Simulation summary

Cd5STe4 in R3m, (11-20) surface, 6.8 Å film
functional: SevenNet-0 (machine-learned potential)
γ_surf: 0.18 J/m^2